- 0.25 ML O(hcp)/Ru(0001)-(2×2), Cl atom (bonded to Mo, and to Ru of the surface; one of 2 alike) of intact adsorbed MoO2Cl2, coverage 0.99 per nm²: PBEsol ΔSCF on r²SCAN+rVV10 geometries (remark: not checked against measurements; at best metastable, as a reacted form is lower) core-level Cl 2p3/2 binding-energy shift (relative to Cl bonded to Mo in gaseous MoO2Cl2, after adding the adsorbate-free surface's work function) -2.82 eV
- α-cristobalite SiO2(101) slab with single (Q3) silanols at a coverage of 4.9 nm⁻², Cl atom (in C2H5Cl3Mo; bonded to Mo; accepting an H bond from O) of the adsorbed product of the step O-MoCl4* + BEt3 → O-MoEtCl3* + BEt2Cl (earlier: MoCl5 binds at O-H and loses Cl as HCl), coverage 0.61 per nm²: PBEsol ΔSCF on r²SCAN+rVV10 geometries (remark: not checked against measurements; the product may have lower forms) core-level Cl 2p3/2 binding-energy shift (relative to Cl bonded to H in gaseous HCl) -2.16 eV
- pristine α-Al2O3(0001), Cl atom (bonded to Al of the surface) of reacted SiCl4 (split into Cl3Si (on Al and O) and Cl (on Al)), coverage 0.73 per nm²: HSE06 ΔSCF on r²SCAN+rVV10 geometries (remark: not checked against measurements; other products may be lower) core-level Cl 2p3/2 binding-energy shift (relative to Cl bonded to Si in gaseous SiCl4) -3.90 eV